Calculated properties

* Hf$_2$GeSb (P6$_3$/mmc), gallium-on-germanium substitution (Ga$_{Ge}$), 1 in 8: HSE06 density of states N(E) averaged over approximately E$_F$ ± 0.4 eV 0.389 states/eV per atom